Calculated properties

Formula	Symmetry	lab value	Method	ΔE_f [eV/atom]
Y3Ni2Cu9	No. 71	-	r2SCAN	-0.2
ZnAlSbTe	Pmn21	-	r²SCAN+rVV10	-0.4
Ca2MnF6	No. 136	-	r²SCAN+U+rVV10	-3.8
Pb4(CO3)Cl6·H2O	P21/m	-	r²SCAN+rVV10	-1.4
Na2SnO3	No. 15	Na2SnO3 (phase not stated): formation enthalpy -276 kcal/mol (298 K)	HSE06	-1.7
KAg3Te2	P-1	-	r²SCAN+rVV10	-0.4
A15 Ta3Au	Pm-3n	-	r2SCAN	-0.1
Pt5Cu	No. 12	-	r2SCAN	-0.1
Sr11PbV24O72	No. 6	-	r2SCAN	-2.8
Rh3S8	No. 148	-	r2SCAN	-0.5
Bi24PtSb7Se48	No. 8	-	r²SCAN+rVV10	-0.4
BaV3O8	No. 11	-	HSE06	-2.7
Mn12Ge5	No. 87	-	r2SCAN	-0.1
HgS2O7	No. 2	-	r2SCAN	-1.1
AgCdInSe3	No. 20	-	r²SCAN+rVV10	-0.6
Pb5HfTi4O15	Cm	-	r²SCAN+U	-2.6